Simulation summary

With DFT-HSE06, we obtain for an antimony atom occupying a titanium lattice site (site 3 of 3) in Ti5Al2C3 (R-3m) (sublattice concentration 1/20) a DOS near E_F (about ±0.4 eV) of 0.269 states/eV per atom.
Calculations on an ultrathin sheet of ZrNiBi (Cmcm) (2L) with HSE06+D3(BJ) yield a DOS near E_F (about ±0.2 eV) of 0.430 states/eV per atom.